First-principles data

Q: What does r2SCAN give for Gd$_2$O$_3$ (gadolinium oxide) (space group #62)?
A: The density ρ is 8.93 g/cm^3, the energy relative to the most stable decomposition products is 81 meV atom⁻¹ and the cohesive energy of the solid is 6.95 eV per atom.
As measured, Gd2O3 (cubic, Ia-3) has a density of 7.65 g/cm³ (theoretical density).

Task: estimate the r2SCAN result for MnTcO$_4$ (space group #13).
Answer: density ρ 6.05 g/cm^3, energy relative to the most stable decomposition products 5 meV atom⁻¹ and cohesive energy of the solid 5.31 eV per atom

Task: estimate the r2SCAN+U result for Fe$_3$Cr$_2$Si$_3$O$_{12}$ (space group #230).
Answer: density ρ 4.55 g/cm^3 and energy relative to the most stable decomposition products 34 meV atom⁻¹

Task: estimate the r2SCAN result for TaSiAs (space group #129).
Answer: density ρ 9.77 g/cm^3, energy relative to the most stable decomposition products -48 meV atom⁻¹, cohesive energy of the solid 5.71 eV per atom and density of states at the Fermi level 0.24 per eV per atom

Task: estimate the PBE result for RbCuF4 (space group I4/mcm).
Answer: density ρ 3.30 g/cm^3, energy relative to the most stable decomposition products -68 meV atom⁻¹ and cohesive energy of the solid 3.43 eV per atom

Q: What does r2SCAN give for LaMoN$_2$H (space group #123)?
A: The density ρ is 7.31 g/cm^3, the cohesive energy of the solid is 5.28 eV per atom and the density of states at the Fermi level is 0.25 per eV per atom.

Q: What does r2SCAN give for Pb$_3$WO$_6$ (space group #14)?
A: The density ρ is 9.75 g/cm^3, the energy relative to the most stable decomposition products is 66 meV atom⁻¹ and the cohesive energy of the solid is 5.03 eV per atom.

Q: What does rev-vdW-DF2 give for LiErS2 (space group R-3m)?
A: The density ρ is 5.01 g/cm^3.